At the r2SCAN+D4 level, SiPH6Br (Cm) shows a heat of formation of -0.15 eV per atom.
At the HSE06 level, TaReTe4 (Pmma) shows a calculated lowest direct bandgap of 1.06 eV.